First-principles data

Compound	Space group	Case	Method	Remark	Result
tetragonal Ag2BeSiSe4	No. 82	mobile electrons	HSE06 with spin–orbit coupling	-	thermopower S with 1e+18 carriers/cm³ at 600 K -363 μV K⁻¹; thermopower S with 1e+19 carriers/cm³ at 600 K -178 μV K⁻¹; thermopower S with 1e+20 carriers/cm³ at 600 K -61 μV K⁻¹
full-Heusler Ru2TiGe	-	positive charge carriers (holes)	r2SCAN with spin–orbit coupling	The undoped crystal's own electrons and holes change the coefficient by 10 μV/K or more up to 10¹⁹ per cm³ at 300 K, up to 10¹⁹ at 600 K and up to 10²⁰ at 900 K, and the second set's often at heavier doping and lower temperature too. Those values hang on the gap, and on giving electrons and holes the same relaxation time. HSE06 gives these bands a gap of 0.69 eV	thermopower S with 1e+18 carriers/cm³ at 600 K 79 μV K⁻¹; thermopower S with 1e+19 carriers/cm³ at 600 K 107 μV K⁻¹; thermopower S with 1e+20 carriers/cm³ at 600 K 112 μV K⁻¹
Sr3CaPtO6	R-3c	holes	r2SCAN with spin–orbit coupling	The holes are so heavy that they may hop rather than move in bands, which the calculation assumes	thermopower S with 1e+18 carriers/cm³ at 600 K 783 μV K⁻¹; thermopower S with 1e+19 carriers/cm³ at 600 K 585 μV K⁻¹; thermopower S with 1e+20 carriers/cm³ at 600 K 386 μV K⁻¹; thermopower S with 1e+21 carriers/cm³ at 600 K 184 μV K⁻¹
triclinic Ba2B10O17	No. 2	mobile electrons	HSE06 with spin–orbit coupling	-	thermopower S with 1e+18 carriers/cm³ at 600 K -589 μV K⁻¹; thermopower S with 1e+19 carriers/cm³ at 600 K -392 μV K⁻¹; thermopower S with 1e+20 carriers/cm³ at 600 K -211 μV K⁻¹; thermopower S with 1e+21 carriers/cm³ at 600 K -89 μV K⁻¹